PBEsol+DMFT predicts that CoRuIrMgC (Pmmm, orthorhombic) has a highest long-lived on-site d-electron moment in the paramagnetic (PM) phase of 0.529 μ_B, a largest unscreened (instantaneous) d-shell local moment of 1.507 μ_B and a quasiparticle mass enhancement of 1.573.
PBEsol+DMFT predicts that Ni3N (P6322) (-2% uniaxial strain along [11-20]) has a highest long-lived on-site d-electron moment in the paramagnetic (PM) phase of 0.095 μ_B, a largest unscreened (instantaneous) d-shell local moment of 1.073 μ_B and a quasiparticle mass enhancement of 1.540.
PBEsol+DMFT predicts that Ni4PtFe (Cmmm, orthorhombic) has a highest long-lived on-site d-electron moment in the paramagnetic (PM) phase of 2.636 μ_B and a largest unscreened (instantaneous) d-shell local moment of 2.837 μ_B.
PBEsol+DMFT gives Ga2Mn2Si (P-3m1, trigonal) (biaxially strained by -1% in the (0001) plane) a highest long-lived on-site d-electron moment in the paramagnetic (PM) phase of 1.365 μ_B, a largest unscreened (instantaneous) d-shell local moment of 2.297 μ_B and a quasiparticle mass enhancement of 2.939.
PBEsol+DMFT gives MoTa5 (Cmmm, orthorhombic) (at 16 gigapascals) a highest long-lived on-site d-electron moment in the paramagnetic (PM) phase of 0.089 μ_B, a largest unscreened (instantaneous) d-shell local moment of 1.711 μ_B and a quasiparticle mass enhancement of 1.012.
PBEsol+DMFT gives SnCoIrSc (F-43m, cubic) a highest long-lived on-site d-electron moment in the paramagnetic (PM) phase of 0.903 μ_B, a largest unscreened (instantaneous) d-shell local moment of 1.555 μ_B and a quasiparticle mass enhancement of 2.896.
PBEsol+DMFT predicts that MoAu5 (P-62m) (-1% biaxial strain in the (0001) plane) has a highest long-lived on-site d-electron moment in the paramagnetic (PM) phase of 1.115 μ_B, a largest unscreened (instantaneous) d-shell local moment of 2.171 μ_B and a quasiparticle mass enhancement of 2.027.
PBEsol+DMFT predicts that HfTi2CrN4 (R3m, rhombohedral) (at 4 gigapascals) has a highest long-lived on-site d-electron moment in the paramagnetic (PM) phase of 1.805 μ_B and a largest unscreened (instantaneous) d-shell local moment of 2.373 μ_B.
PBEsol+DMFT gives Nb2Si3C5 (I-4m2) (-3.6% biaxial strain in the (001) plane) a highest long-lived on-site d-electron moment in the paramagnetic (PM) phase of 0.107 μ_B, a largest unscreened (instantaneous) d-shell local moment of 1.625 μ_B and a quasiparticle mass enhancement of 1.063.
PBEsol+DMFT gives CrMo2W2N5 (P3m1, trigonal) (P3m1 chemical order, 9% hetero-pairs) a highest long-lived on-site d-electron moment in the paramagnetic (PM) phase of 1.864 μ_B, a largest unscreened (instantaneous) d-shell local moment of 2.626 μ_B and a quasiparticle mass enhancement of 2.179.
PBEsol+DMFT predicts that CrAs2 (C2/m, monoclinic) has a highest long-lived on-site d-electron moment in the paramagnetic (PM) phase of 0.389 μ_B, a largest unscreened (instantaneous) d-shell local moment of 1.998 μ_B and a quasiparticle mass enhancement of 1.365.
PBEsol+DMFT predicts that CrMn2Co (Fm-3m) has a highest long-lived on-site d-electron moment in the paramagnetic (PM) phase of 3.372 μ_B and a largest unscreened (instantaneous) d-shell local moment of 3.601 μ_B.
PBEsol+DMFT predicts that AuCo3Ca2 (R-3m, rhombohedral) has a highest long-lived on-site d-electron moment in the paramagnetic (PM) phase of 0.768 μ_B, a largest unscreened (instantaneous) d-shell local moment of 1.528 μ_B and a quasiparticle mass enhancement of 2.630.
PBEsol+DMFT predicts that Ir13Cr3 (Amm2, orthorhombic) has a highest long-lived on-site d-electron moment in the paramagnetic (PM) phase of 0.680 μ_B, a largest unscreened (instantaneous) d-shell local moment of 2.178 μ_B and a quasiparticle mass enhancement of 1.240.
PBEsol+DMFT predicts that Al2PtNiCo3Ti3 (Cm, monoclinic) (-3.6% uniaxial strain parallel to [010]) has a highest long-lived on-site d-electron moment in the paramagnetic (PM) phase of 0.597 μ_B, a largest unscreened (instantaneous) d-shell local moment of 1.603 μ_B and a quasiparticle mass enhancement of 1.576.
PBEsol+DMFT predicts that InFeIr2 (Fm-3m) has a highest long-lived on-site d-electron moment in the paramagnetic (PM) phase of 2.967 μ_B and a largest unscreened (instantaneous) d-shell local moment of 3.093 μ_B.
PBEsol+DMFT predicts that CaNi3O4 (Pm-3n) has a highest long-lived on-site d-electron moment in the paramagnetic (PM) phase of 1.801 μ_B and a largest unscreened (instantaneous) d-shell local moment of 1.861 μ_B.
PBEsol+DMFT gives Fe15Mn (Pm-3m, cubic) a highest long-lived on-site d-electron moment in the paramagnetic (PM) phase of 1.964 μ_B and a largest unscreened (instantaneous) d-shell local moment of 2.699 μ_B.
PBEsol+DMFT gives VAl2Fe (Cmme) a highest long-lived on-site d-electron moment in the paramagnetic (PM) phase of 0.474 μ_B, a largest unscreened (instantaneous) d-shell local moment of 1.918 μ_B and a quasiparticle mass enhancement of 1.468.
PBEsol+DMFT predicts that ZnMnF4 (P2_12_12, orthorhombic) has a highest long-lived on-site d-electron moment in the paramagnetic (PM) phase of 4.921 μ_B and a largest unscreened (instantaneous) d-shell local moment of 4.929 μ_B.
PBEsol+DMFT gives Mn3B4 (Immm, orthorhombic) (at 16 gigapascals) a highest long-lived on-site d-electron moment in the paramagnetic (PM) phase of 1.264 μ_B, a largest unscreened (instantaneous) d-shell local moment of 2.217 μ_B and a quasiparticle mass enhancement of 3.176.
PBEsol+DMFT gives Pd4Fe3 (C2/m, monoclinic) a highest long-lived on-site d-electron moment in the paramagnetic (PM) phase of 2.780 μ_B and a largest unscreened (instantaneous) d-shell local moment of 2.931 μ_B.
PBEsol+DMFT predicts that MnRh2WO8 (Cmmm) (-1.2% biaxial strain in the (100) plane) has a highest long-lived on-site d-electron moment in the paramagnetic (PM) phase of 2.984 μ_B and a largest unscreened (instantaneous) d-shell local moment of 3.158 μ_B.
PBEsol+DMFT gives Zn2NiRh4Cr (P4/mmm, tetragonal) a highest long-lived on-site d-electron moment in the paramagnetic (PM) phase of 1.975 μ_B and a largest unscreened (instantaneous) d-shell local moment of 2.699 μ_B.